PET-OMAD-S (machine-learned potential) run on InGa2Al3As4Sb2 [Cm], uniaxial strain ε = +3% along [100] finished: lowest q = 0 optical phonon frequency ν_opt (minus sign if imaginary) = 41.30 cm^-1
PBEsol run on SrSeO4 [I4_1/a] finished: lowest q = 0 optical phonon frequency ν_opt (minus sign if imaginary) = 103.7 cm^-1, mean clamped-ion dielectric constant = 3.208, direction-averaged n(0) = 1.791, linear birefringence (e-ray index minus o-ray index) = -0.016
rev-vdW-DF2 run on hexagonal HfB2, uniaxial strain ε = +3% along [11-20] finished: lowest q = 0 optical phonon frequency ν_opt (minus sign if imaginary) = 425.7 cm^-1
r2SCAN run on L12 FePt3 [Pm-3m], (001)-plane biaxial strain: +1.6%, cell clamped out of plane (remark: not the ground state) finished: lowest q = 0 optical phonon frequency ν_opt (minus sign if imaginary) = 93.58 cm^-1
PBEsol run on SrPdO3 [C2/m], under biaxial strain of +1% in the (010) plane finished: lowest q = 0 optical phonon frequency ν_opt (minus sign if imaginary) = 56.02 cm^-1, mean clamped-ion dielectric constant = 5.926, direction-averaged n(0) = 2.434
PET-OMat-S (machine-learned potential) run on WHfZrO6 [P312] finished: lowest q = 0 optical phonon frequency ν_opt (minus sign if imaginary) = 52.48 cm^-1
r2SCAN run on HZnOF [Pnma], [100]–[010] shear strain: +3% finished: lowest q = 0 optical phonon frequency ν_opt (minus sign if imaginary) = 70.47 cm^-1
PBEsol run on PdCu2 [C2/m], uniaxial strain ε = +2.4% along [100] finished: lowest q = 0 optical phonon frequency ν_opt (minus sign if imaginary) = 109.6 cm^-1
PET-OMat-S (machine-learned potential) run on CaHfSb [P4/nmm] finished: lowest q = 0 optical phonon frequency ν_opt (minus sign if imaginary) = 85.84 cm^-1
MACE-MPA-0 (machine-learned potential) run on Sr2SeH2 [I4/mmm] finished: lowest q = 0 optical phonon frequency ν_opt (minus sign if imaginary) = 87.44 cm^-1
SevenNet-0 (machine-learned potential) run on BaCdCO3F2 [P6_3/m] finished: lowest q = 0 optical phonon frequency ν_opt (minus sign if imaginary) = 46.88 cm^-1
rev-vdW-DF2 run on SrRh2Sn2 [I4/mmm] finished: lowest q = 0 optical phonon frequency ν_opt (minus sign if imaginary) = 71.26 cm^-1
HSE06 run on NbIr3 [P63/mmc] finished: lowest q = 0 optical phonon frequency ν_opt (minus sign if imaginary) = 118.5 cm^-1
PBEsol run on TiSiO4 [F-43m] finished: lowest q = 0 optical phonon frequency ν_opt (minus sign if imaginary) = 18.80 cm^-1, mean clamped-ion dielectric constant = 2.597, direction-averaged n(0) = 1.612, linear birefringence (e-ray index minus o-ray index) = 0.000
PBEsol run on TaNi2Si2 [I4/mmm], cell parameters taken from HfNi2Si2 finished: lowest q = 0 optical phonon frequency ν_opt (minus sign if imaginary) = 92.79 cm^-1
PBEsol run on ZrAgZn4 [F-43m] finished: lowest q = 0 optical phonon frequency ν_opt (minus sign if imaginary) = 77.52 cm^-1